DFT results

TPSS run on WMoB4 (P-6m2, no. 187) (remark: doubtful: it includes the strain energy of another functional's geometry) finished: heat of formation = -0.40 eV/atom